We ran r2SCAN+rVV10 on a (101)-oriented SnBa3O surface (space group Imma, no. 74) (top layer Ba, then Ba2O2) and found that its work function is 2.62 eV. When MgN2H6Cl2 (space group C2/m, no. 12) is calculated with r2SCAN+rVV10, the volume is 11.0 Å³ per atom.